crystal  symmetry  system  functional  CRTA Seebeck coefficient α at an n-type carrier density of 10²⁰ cm⁻³ and 300 K [μV K⁻¹]  thermopower at 300 K for hole doping of 10²⁰ cm⁻³ within the constant scattering time approximation [μV K⁻¹]
RhScTe  F-43m  temperature: 300, doping: 20  a constant relaxation time in r²SCAN with spin-orbit coupling  -211  90
LuAl3C3  P63/mmc  temperature: 300, doping: 20  a constant relaxation time in r²SCAN with spin-orbit coupling  -109  72
InSb3Te6  R-3m  temperature: 300, doping: 20  a constant relaxation time in r²SCAN with spin-orbit coupling  -29  153
Sn<sub>4</sub>CaTe<sub>5</sub>  I4/mmm  temperature: 300, doping: 20  a constant relaxation time in r²SCAN with spin-orbit coupling  -78  72
In<sub>5</sub>TlSe<sub>7</sub>  P2<sub>1</sub>/m  temperature: 300, doping: 20  a constant relaxation time in r²SCAN with spin-orbit coupling  -85  70
BeGeAs<sub>2</sub>  I-42d  temperature: 300, doping: 20  a constant relaxation time in r²SCAN with spin-orbit coupling  -84  95